aluminum nitride, Cd at the Al position, charge 0, spin 1/2, about C3v symmetry, nucleus: Al with 4 N at 1.89 to 1.90 Å, 2.8 Å from the atom with the most spin; DFT-HSE06 (remark: the isotropic part lacks core polarization); smallest-magnitude principal value of the ²⁷Al hyperfine tensor: 5.05 MHz; intermediate-magnitude principal component of A(²⁷Al): 5.05 MHz; ²⁷Al principal hyperfine constant Aii (largest in magnitude): 6.08 MHz
θ-alumina [C2/m, monoclinic], pair made of Ga at the Al position and Mg at the Al position, charge 0, spin 1/2, on the Al site with 4 O at a mean 1.77 Å and the Al site with 6 O at a mean 1.93 Å, about C1 symmetry, nucleus: Al with 4 O at 1.73 to 1.82 Å, 1.82 Å from the atom with the most spin; DFT-HSE06 (remark: HSE06, which gave the structure, may spread the hole too far; the isotropic part lacks core polarization); smallest-magnitude principal value of the ²⁷Al hyperfine tensor: -19.8 MHz; intermediate-magnitude principal component of A(²⁷Al): -23.5 MHz; ²⁷Al principal hyperfine constant Aii (largest in magnitude): -23.6 MHz